First-principles data

unsupported 12-cation-layer (011) slab cleaved from ferroelectric o-HfO2 (Pca21), spontaneous polarization along c, positive termination takes up 1 OH⁻ and negative termination 1 H⁺, both per 37 Å²; LDA on r2SCAN+rVV10 geometries (remark: not checked against measurements; sensitive to the arrangement of H); vacuum level difference between the polar faces (positive minus negative) 1.24 eV
aqueous cleavage of the Hf-O bond of Hf(OH)3-OZr(OH)3 (a cluster model of doped or mixed HfO2) by OH⁻, hydrolysis reaction, 3 additional explicit waters, etchant concentration 1 mol/L; r2SCAN-D4/SMD//B3LYP-D4 (remark: this method missed its lab check; includes the metal's uptake of water; the metal may hold too few waters; forms with a further bridge, which can be much lower, were left out); ΔGRC relative to isolated reactants (T = 25 °C) -100.0 kJ mol⁻¹; Gibbs energy of the activated complex for hafnium–oxygen bond rupture minus that of the isolated reactants at 25 °C -55.0 kJ mol⁻¹; relative free energy of the product complex (PC) at 25 °C, with the sum of the isolated reactants set to zero -80.5 kJ mol⁻¹
pristine Mo(110), reaction BuPO3H2 → O2P(OH)Bu* + H* (by O-H scission; BuPO3H2 = butylphosphonic acid), 1.12 nm² of surface per supercell; r2SCAN+rVV10 (remark: this method missed its lab check on barriers); reaction barrier from the adsorbed state 0.14 eV; apparent barrier (transition state vs. separated reactants) -1.88 eV
Ga2O3 with an amorphous structure, O atom (bonded to 3 Ga; 3.43 Å from the defect) at an O vacancy (charge +2; the missing O was bonded to 3 Ga; nearest metals Ga at 2.6 Å, Ga at 2.8 Å, Ga at 2.8 Å, Ga at 3.0 Å and Ga at 3.2 Å); HSE06 on r2SCAN geometries (remark: such values missed their lab check; a learned potential made the glass); ¹⁷O quadrupole coupling constant (C_Q) 5.90 MHz
4H-silicon carbide, N(i)-N(i) associate, 4H polytype, charge +1, spin 1/2, about C1 symmetry, nucleus: Si with 4 C at 1.85 to 1.90 Å, 2.78 Å from the atom with the most spin; HSE06 (remark: this charge is never the stable one; the isotropic part lacks core polarization); weakest principal silicon-29 hyperfine coupling -91.1 MHz; middle principal silicon-29 HFC value by magnitude -91.4 MHz; ²⁹Si A-tensor eigenvalue of greatest magnitude -136 MHz
rhombohedral aluminum fluoride, Y(Al); HSE06; nearest-neighbour distance dNN of Y (neighbour: F), charge +1 2.07 Å; off-center distance of the Y dopant, charge state +1 0.07 Å; nearest-neighbour distance dNN of Y (neighbour: F), charge 0 2.09 Å; off-center distance of the Y dopant, charge state 0 0.00 Å
gas-phase dissociation PMe2(NHtBu) → PMe(NHtBu) + CH3; PBE0-D3(BJ)//ωB97X-D3(BJ) (remark: not checked against measurements); BDE at 0 K 2.85 eV
titanium in P63/mmc, Cu in solid solution; r²SCAN (remark: this method missed its lab check on differences between solutes); Q_vac (equilibrium, from the most stable site) 3.17 eV